Calculated properties

crystal	space group	system	theory	remark	result
LaTiP₂O₈	#5	-	HSE06 hybrid DFT	doubtful	calculated maximum gap around the Fermi energy 3.224 eV
MgCuPI	#25	-	DFT (PBEsol)	-	E_form -0.28 eV/atom
Ba₂As (barium arsenide)	#62	V_Ba⁰ (9-fold site), calculated in a cell of 24 atoms	mTASK	-	electronic density of states near the Fermi level (within about 0.4 eV) 0.434 states/eV per atom
Sc₂S₂Te	#71	(010) surface, 10.1 Å thick layer	DFT-LDA	-	VBM depth below vacuum 5.80 eV
BaGaAlS₄ (barium gallium aluminum sulfide)	#125	Gaᵢ⁰, relative to the pure elements, supercell of 28 atoms	DFT-LDA	-	energy of formation 1.77 eV
In2Ga4N5As	P3	neutral N vacancy (next to 4 Ga), 36-atom cell, from the pure elements	DFT (PBEsol)	-	energy of formation 3.15 eV
TaVO5	Pnma	Zn substituting for V, 1 in 4	MS-B86bl	doubtful: it includes the strain energy of another functional's geometry	substitutional energy 9.33 eV
La3NiCu3	C2/m	(001) surface, 14.5 Å film	vdW-DF	-	work function Φ 2.43 eV
r-TiAl₂	-	Pd_Al (next to 8 Al and 4 Ti), 1-in-16 replacement	r2SCAN meta-GGA	-	electronic density of states near the Fermi level (within about 0.4 eV) 0.442 states/eV per atom
Y₆As₂PTe₃	#2	V_Y⁰ (next to 2 As, 1 P and 3 Te), calculated in a cell of 36 atoms	r2SCAN+D3(BJ)	-	electronic density of states near the Fermi level (within about 0.4 eV) 0.304 states/eV per atom
YbNi₂Ge₂ (ytterbium nickel germanide)	#139	(100) surface, 8.0 Å thick layer	TASK	doubtful	electronic density of states near the Fermi level (within about 0.2 eV) 0.476 states/eV per atom
Ca6Sc2Cu5Au3	I4mm	-	WC	doubtful: it includes the strain energy of another functional's geometry	E_form -0.28 eV/atom